First-principles data

a-SiO2 slab with 4.1 surface OH per nm², reaction Ru(C6H6)(chd) → Ru(C6H6)* + chd (with further changes of bonds; Ru(C6H6)(chd) = (benzene)(1,3-cyclohexadiene)ruthenium), 1.45 nm² of surface per supercell; optB88-vdW//r2SCAN+rVV10 (remark: not checked against measurements; one patch of a glass that a learned potential made; the slab has a lower form); ΔE, separated reactants → separated products, annealed surface: 0.75 eV
aqueous cleavage of the P-O bond of PO(OH)2-OSi(OH)3 (a cluster model of phosphosilicate glass) by HF with H3O⁺, 3 additional explicit water molecules, 1 M preassociated etchant, associative pathway; ωB97M-V/C-PCM//B3LYP-D4 (remark: this method missed its lab check); free energy of the pre-reaction complex with respect to the isolated reactants at 25 °C: 7.4 kJ mol⁻¹; ΔG at 25 °C from the separated reactants to the first transition state (P–F bond formation with hydrogen transfer): 73.8 kJ mol⁻¹; relative free energy ΔG of the adduct IM1 at 25 °C (separated reactants taken as zero): 47.0 kJ mol⁻¹; relative Gibbs energy of TS2 (hydrogen transfer, 25 °C, separated reactants as zero): 89.0 kJ mol⁻¹; free energy of intermediate 2 (an adduct) with respect to the isolated reactants at 25 °C: 92.6 kJ mol⁻¹; Gibbs energy of the third activated complex (breaking of the P-O bond and transfer of H) minus that of the separated reactants at 25 °C: 99.7 kJ mol⁻¹
amorphous In-Ga-O with In:Ga = 1:2, O atom (bonded to 2 In and 2 Ga; 3.69 Å from the defect) at interstitial H (charge -1; as a hydroxyl; nearest metals In at 2.4 Å, In at 2.7 Å, In at 2.7 Å, In at 2.8 Å and In at 3.0 Å); r2SCAN meta-GGA (remark: not checked against measurements; a learned potential made the glass; it may ionize in a larger cell; metals trap two of the electrons, and in HSE06 such forms are almost never as stable as charge +1; includes a lasting rearrangement of the glass; without the cell's charged background, about 0.2 eV higher per unit of positive charge; with the core hole its sign may differ); initial-state oxygen 1s core-electron binding energy minus its mean value in the film without defects: 0.06 eV; O 1s binding energy shift in the initial-state approximation, relative to the same atom without the defect: -0.58 eV
β-Si3N4(0001) functionalized with NH2 at 6.0/nm² and NH at 6.0/nm², band of the rock of CH3 bonded to Si (the highest in wavenumber of 3 such; 2 modes per cell) at the reacting site after the step N-H* + SiMe3Cl → N-SiMe2Cl* + CH4, computational cell 1.5 nm² in area; DFT (PBEsol) (remark: not checked against measurements; the product may have lower forms; rough, from few k-points); in-plane IR intensity per cell (x + y): 310 km/mol
interstitial Au in amorphous TaC, optimized from starting points in the largest free-volume pockets, avg. over sites; RPBE on r2SCAN geometries (remark: not checked against measurements; a learned potential made the glass; the glass settled further at some sites); solution energy relative to bulk Au: 0.71 eV
amorphous InGaZnO4 of low density (5.24 g/cm³), O atom (bonded to 2 In and 2 Zn; 3.54 Å from the defect) at an O vacancy (charge 0; the missing O was bonded to 2 In and 1 Zn; nearest metals In at 1.6 Å, In at 1.7 Å, Zn at 2.2 Å, Ga at 3.2 Å and Zn at 3.3 Å); LAK on r2SCAN geometries (remark: such values missed their lab check; a learned potential made the glass); C_Q(¹⁷O): -1.78 MHz
α-Al2O3 [R-3c], vacancy of Al, charge -1, spin 1, about C1 symmetry, nucleus: O with 4 Al at 1.85 to 2.08 Å, 2.3 Å from the atom with the most spin, mean of 2 alike; HSE06 hybrid DFT; smallest-magnitude principal value of the ¹⁷O hyperfine tensor: -4.85 MHz; ¹⁷O principal hyperfine coupling constant (middle by magnitude): -4.95 MHz; ¹⁷O principal hyperfine coupling constant (largest in magnitude): -38.2 MHz; core-polarization contribution to the ¹⁷O isotropic hyperfine coupling constant: 9.03 MHz
Ti_4 cluster adsorbed on bare tetragonal W2N(001) adopting the β-Mo2N structure, energetically preferred flat adsorption geometry; DFT (PBEsol) (remark: the surface is metastable, as it has a lower form); shortest intracluster Ti–Ti distance: 2.73 Å; shortest distance to a surface N atom: 1.93 Å; overall charge state of the cluster from Bader charge analysis: 2.66 e; Hirshfeld-partitioned net spin moment on the supported cluster: 0.0 μ_B; energy to detach the cluster from the support with its shape held frozen (positive if bound): 15.57 eV
Ta(CH3)Cl(ads) → TaCl(ads) + CH3(ads) on TaSi2(10-12) with Si termination; harmonic transition-state theory on r2SCAN+rVV10//rev-vdW-DF2 (remark: the same calculation in rev-vdW-DF2 missed its lab check on barriers); lg(k_fwd/s⁻¹) at 200 °C: 6.6; lg(k_fwd/s⁻¹) at 300 °C: 7.8; lg(k_fwd/s⁻¹) at 400 °C: 8.6; base-10 logarithm of the per-site reverse rate constant in s⁻¹ at 300 °C and unit coverages: 2.9
otherwise hydrogen-covered germanium (001)-(2×1) surface, reaction GeCl2(g) → GeCl2* (addition to dangling bonds; the Ge atom bridges the two sites) at the two atoms of one dimer (bare Ge and bare Ge), slab model with a 2.56 nm² lateral cell; r2SCAN+rVV10 (remark: not checked against measurements); reaction energy relative to the separated reactants: -1.55 eV
amorphous SiO2 network averaging 1/6 OH group per Si atom (model stoichiometry Si36O75H6), reaction Si-OH + HF → Si-F + H2O of one molecule with one Si-OH bond, one site selected for low TS energy, d(Si–O) = 1.62 Å, ∠Si–O–H = 122°, attacked Si with 4 O neighbors, leaving O with 1 H and 1 Si; transition-state theory on r2SCAN+rVV10 (remark: not checked against measurements; the glass is a bond-switching model; the highest of 2 saddles; no tunnelling or back reaction); log10 prefactor (s⁻¹, incl. ZPE term, 25 °C): 12.1; log10(k/s⁻¹) at 400 °C, with the molecule already next to the bond: 5.2; log10 prefactor (s⁻¹, incl. ZPE term, 400 °C): 12.0; log10(k/s⁻¹) at 900 °C, with the molecule already next to the bond: 8.0; log10 prefactor (s⁻¹, incl. ZPE term, 900 °C): 11.9
hafnium zirconium oxide (HfZrO4) [Pc], pair made of substitutional F on the O site and an O vacancy defect, polar orthorhombic phase, Hf and Zr in alternate (001) planes, charge 0, spin 1/2, on the O site with 2 Hf and 1 Zr at a mean 2.11 Å and the O site with 2 Hf and 2 Zr at a mean 2.19 Å, about C1 symmetry, nucleus: Zr with 6 O at 2.05 to 2.27 Å, 3.53 Å from the atom with the most spin; HSE06 hybrid DFT (remark: hardly checked against measurements for such a metal; much of the isotropic part may be the PAW potential's error; the isotropic part is numerically unsure by about 3 MHz; the orbital term is left out, and may be large; the isotropic part lacks core polarization); isotropic ⁹¹Zr HFCC: -17.5 MHz
cobalt silicide (CoSi2) [Fm-3m], substitutional Sn on the Co site; LAK + defect scattering theory (remark: not checked against measurements); residual resistivity increase per at.% of defects, dilute limit: 5.22 μΩ cm per at.%
the gas-phase dissociation Me2NNH2⁺ → NMe2⁺ + NH2, parent molecule: 1,1-dimethylhydrazine; ωB97M-V//ωB97X-D3(BJ) (remark: not checked against measurements; a ground state's spin is unsure; the ion is taken intact, though it has a lower isomer); 0 K dissociation energy: 4.24 eV
an extra Co atom in borosilicate glass with four B to 15 Si, charge 0, mean over cells; PBEsol on r2SCAN geometries (remark: not checked against measurements; the glass is a bond-switching model; an electronic state is unsure); barrier to diffuse 10 Å from its lowest-energy site: 1.49 eV
HfSiO4 [I4_1/amd], pair made of substitutional F on the O site and interstitial H, charge 0, atom: F with 1 Si at 2.10 Å, 2 Hf at 2.17 to 2.25 Å and 6 O at 2.35 to 2.72 Å, part of the defect; r2SCAN meta-GGA; F Bader charge q (ground state): -0.81 e